Computed values

compound; space group; method; result
magnesium nickel palladium oxide (MgNiPdO4); Imma; r²SCAN+U; compression modulus 166 GPa
ZrRh5In4 intermetallic; P4/mmm; r²SCAN; "Zr 4d projected DOS at the Fermi level (states/eV per Zr atom) 0.29; Rh 4d projected DOS at the Fermi level (states/eV per Rh atom) 0.63; In 5s projected DOS at the Fermi level (states/eV per In atom) 0.035; In 5p projected DOS at the Fermi level (states/eV per In atom) 0.22"
strontium platinum copper germanide (Sr2Pt3CuGe4); P-4m2; r²SCAN; "reflectance (λ = 450 nm) 47 %; reflectance (λ = 550 nm) 58 %; reflectance (λ = 633 nm) 65 %; reflectance (λ = 650 nm) 65 %"
manganese iridium selenide (MnIrSe4); P2/m; r²SCAN+rVV10; computed SOC-corrected band gap 0.00 eV